Calculated properties

Task: estimate the HSE result for Hg2PbS2Se in No. 36.
Answer: volumetric mass density 6.967 g/cm3, mean distance to the closest neighbouring atom 2.634 angstrom, unit-cell edge length a 13.37 angstrom, b lattice parameter 7.872 angstrom, cell length c 6.808 angstrom and average Pb-site bond length (4 nearest neighbors) 2.916 angstrom